Calculated properties

ωB97M-V//r2SCAN+rVV10 run on clean monoclinic HfO2(-111), reaction HfCl3* → HfCl2* + Cl* (further dissociation; following HfCl4 → HfCl3* + Cl*; the grafted Hf is bonded to two O of the surface), surface cell area 1.31 nm² (remark: not checked against measurements; the initial surface has a lower form) finished: reaction energy = 0.31 eV, reaction energy (to the product, at the best site found) = 0.35 eV